Computed values

| crystal | space group | system | functional | theoretical smallest direct gap [eV] |
|---|---|---|---|---|
| Cu₂CdGeSSe₃ | Cm | pressure: 3 GPa | PBEsol+U | 0.510 |
| ScHfNO2 | I212121 | - | DFT-HSE06 | 4.040 |